Computed values

Within binary-encounter-Bethe (BEB) theory on G0W0 levels//ωB97X-D3(BJ), gaseous AlF (name: aluminium monofluoride) (remark: not checked against measurements) is found to have a total electron-impact ionization cross section at 70 eV of 4.30 Å², a total electron-impact ionization cross section at 100 eV of 4.14 Å², a total electron-impact ionization cross section at 200 eV of 3.31 Å², a total electron-impact ionization cross section at 500 eV of 1.98 Å² and a total electron-impact ionization cross section at 1000 eV of 1.22 Å².

Within binary-encounter-Bethe (BEB) theory on G0W0 levels//ωB97X-D3(BJ), gaseous TiCl2I (name: dichloroiodotitanium) (remark: not checked against measurements) is found to have a total electron-impact ionization cross section at 70 eV of 15.5 Å², a total electron-impact ionization cross section at 100 eV of 14.6 Å², a total electron-impact ionization cross section at 200 eV of 11.2 Å², a total electron-impact ionization cross section at 500 eV of 6.38 Å² and a total electron-impact ionization cross section at 1000 eV of 3.83 Å².

gaseous PH(SiH3) (name: hydrido(silyl)phosphorus) was studied in binary-encounter-Bethe (BEB) theory on G0W0 levels//ωB97X-D3(BJ) (remark: not checked against measurements), where its total electron-impact ionization cross section at 70 eV equals 8.99 Å², its total electron-impact ionization cross section at 100 eV equals 8.24 Å², its total electron-impact ionization cross section at 200 eV equals 5.99 Å², its total electron-impact ionization cross section at 500 eV equals 3.28 Å² and its total electron-impact ionization cross section at 1000 eV equals 1.93 Å².

gaseous In(NHMe) (name: (methylamido)indium) was studied in binary-encounter-Bethe (BEB) theory on G0W0 levels//ωB97X-D3(BJ) (remark: not checked against measurements), where its total electron-impact ionization cross section at 70 eV equals 10.9 Å², its total electron-impact ionization cross section at 100 eV equals 10.5 Å², its total electron-impact ionization cross section at 200 eV equals 8.49 Å², its total electron-impact ionization cross section at 500 eV equals 5.12 Å² and its total electron-impact ionization cross section at 1000 eV equals 3.16 Å².

Within binary-encounter-Bethe (BEB) theory on Hartree-Fock orbitals with an ωB97M-V threshold, gaseous Mg(EtCp)(OH) (name: (ethylcyclopentadienyl)(hydroxo)magnesium) (remark: not checked against measurements) is found to have a total electron-impact ionization cross section at 70 eV of 19.8 Å², a total electron-impact ionization cross section at 100 eV of 19.3 Å², a total electron-impact ionization cross section at 200 eV of 15.3 Å², a total electron-impact ionization cross section at 500 eV of 8.99 Å² and a total electron-impact ionization cross section at 1000 eV of 5.45 Å².

Within binary-encounter-Bethe (BEB) theory on G0W0 levels//ωB97X-D3(BJ), gaseous SiCl3(NMe2) (name: trichloro(dimethylamino)silane) (remark: not checked against measurements) is found to have a total electron-impact ionization cross section at 70 eV of 20.9 Å², a total electron-impact ionization cross section at 100 eV of 20.1 Å², a total electron-impact ionization cross section at 200 eV of 15.6 Å², a total electron-impact ionization cross section at 500 eV of 9.01 Å² and a total electron-impact ionization cross section at 1000 eV of 5.41 Å².

Within binary-encounter-Bethe (BEB) theory on G0W0 levels//ωB97X-D3(BJ), gaseous Al(NCO) (name: (isocyanato)aluminium) (remark: not checked against measurements) is found to have a total electron-impact ionization cross section at 70 eV of 7.95 Å², a total electron-impact ionization cross section at 100 eV of 7.70 Å², a total electron-impact ionization cross section at 200 eV of 6.12 Å², a total electron-impact ionization cross section at 500 eV of 3.62 Å² and a total electron-impact ionization cross section at 1000 eV of 2.20 Å².

gaseous AlCl2(Me-amd) (name: dichloro(N,N'-dimethylacetamidinato)aluminium) was studied in binary-encounter-Bethe (BEB) theory on G0W0 levels//ωB97X-D3(BJ) (remark: not checked against measurements), where its total electron-impact ionization cross section at 70 eV equals 24.4 Å², its total electron-impact ionization cross section at 100 eV equals 23.6 Å², its total electron-impact ionization cross section at 200 eV equals 18.5 Å², its total electron-impact ionization cross section at 500 eV equals 10.7 Å² and its total electron-impact ionization cross section at 1000 eV equals 6.46 Å².